gas-phase reaction SnH2(NMe3) → SnH2 + NMe3
functional: a collision-limit estimate on ωB97M(2)//PBE0-D3(BJ)
remark: not checked against measurements
log10 k∞ (s⁻¹), upper bound, 200 °C: 5.6
log10 k∞ (s⁻¹), upper bound, 300 °C: 7.6
log10 k∞ (s⁻¹), upper bound, 400 °C: 9.0

reaction Ni(dmap)2* → Ni(CH3N(CH3)CHCH(CH3)O)(dmap)* + H* on Ni/Si-terminated NiSi(111) precovered with 2.6 Si per nm², 1.54 nm² cell, dmap: 1-dimethylamino-2-propoxide
functional: optB88-vdW//rev-vdW-DF2
remark: the same calculation in rev-vdW-DF2 missed its lab check on clean surfaces' barriers; it binds differently on the clean surface
ΔEa,app (covered − clean), with gas-phase reference states: 1.06 eV